Simulation summary

MACE-MPA-0 (machine-learned potential) gives the (010) facet of Ni3Sn3Bi (space group Cm) (6.1 Å film) a specific surface energy of 0.87 J m⁻².